DFT results

At the DFT (LDA) level, Mg2SnGeP4 [I-4] shows a hole effective mass (harmonic mean over directions) of 0.280 mₑ.
According to PET-OMat-S (machine-learned potential), MgAu₂S₄ [I4₁/a] has an average volume per atom of 20 Å³ per atom.
According to DFT-PBEsol, MgHg₃S₂Te₂ [Amm2] has a Hill shear modulus of 12.33 GPa, a Hill Young's modulus E_H of 34.05 GPa, a ν_VRH of 0.381, an isotropic aggregate V_P of 3.084 km s⁻¹, a transverse elastic wave velocity in the polycrystal of 1.354 km s⁻¹ and a θ_D from elastic constants of 147.9 K.
At the DFT-r2SCAN level, ZnTe [P6₃/mmc] shows a cell parameter a of 4.061 Å, a cell length c of 6.635 Å, a crystal density of 6.761 g/cm³, a mean nearest-neighbour (NN) spacing of 2.872 Å and an average nearest-neighbor distance around Zn (CN = 6) of 2.872 Å. In experiments on ZnTe (zincblende, F-43m), the density is 5.72 g/cm³ (300 K).
According to PBEsol on HSE06 bands + SOC, chalcopyrite BeGeN₂ has a direction-averaged μ_e at room temperature of 611.0 cm2/V·s, an ab-plane electron mobility μ_e at room temperature of 560.3 cm2/V·s, an electron mobility μ_e in the c direction at room temperature of 712.5 cm2/V·s, a Tr(μ_h)/3 at room temperature of 120.0 cm2/V·s and a hole mobility within the (001) plane at room temperature of 127.7 cm2/V·s.
According to LAK, Hf₂CSb [R3̄m] (using the Ti₂CSb cell parameters) has a calculated E_g of 0.0 eV.
At the DFT-PBEsol level, GeSi₂ [I4₁/amd] (ε_[100] = +1%, uniaxial) shows an E(ε) − E(0) of 0.928 meV atom⁻¹ and a uniaxial tensile stress (negative in compression) of 1.472 GPa.
According to DFT-PBEsol, Ir₂NiAg₂ [R3̄m] has a compression modulus of 217 GPa.
According to TM, MgCd3Zn2Se6 [P3m1] has a hole effective mass (harmonic mean over directions) of 0.355 mₑ.
According to PET-OMat-S (machine-learned potential), BaCaAuAg [F4̄3m] (remark: without LO-TO splitting) has an ω_max(Γ) of 137 cm-1.
At the PBEsol+D3(BJ) level, BaAlSnH [P3m1] shows an E_form of -0.6 eV atom⁻¹.
According to AM05, TiMo₂Si₂C₅ [R3m] has an average DOS within approximately ±0.2 eV of the Fermi level of 0.422 states/eV per atom.